DFT results

## Sn6SiO8 in F-43m, cubic, vanadium-for-silicon substitution, sublattice concentration 1/4
r2SCAN results
remark: doubtful: a missing or small moment may come from starting with too little spin, or none
ΔE_sub: 1.84 eV

## WZn6 in Fm-3m, cubic, chromium-for-tungsten substitution (Cr_{W}), sublattice concentration 1/4
r2SCAN results
remark: doubtful
ΔE_sub: -0.15 eV